First-principles data

crystal & symmetry & case & functional & remark & result \\
\hline
MgNiW2O8 & P1 & - & r2SCAN+U & - & phonon entropy S_ph(50 K) 12 J/(mol K) \\
hexagonal intermetallic LaCuSn & P63/mmc & neutral missing Sn atom, Sn-rich & DFT-r2SCAN & ends as Cu on Sn's site beside a vacancy of Cu & change in total magnetization 0.0 μB \\
TiMnPt6 & P4/mmm & - & r2SCAN + spin-orbit coupling & - & μ_orb of Ti (spins ∥ c) -0.007 μB; μ_orb of Mn (spins ∥ c) 0.025 μB; Ti orbital magnetic moment (spin quantization axis along a) 0.000 μB; Mn orbital magnetic moment (spin quantization axis along a) 0.026 μB \\
tetragonal iron cobalt gold nitride (Fe2CoAuN) & P4/mmm & 197Au Mössbauer spectrum & DFT-r2SCAN & - & quadrupolar splitting for Au -0.37 mm/s; V_zz(Au) -3.48 ×10²¹ V/m²; η_Q(Au) 0.00 \\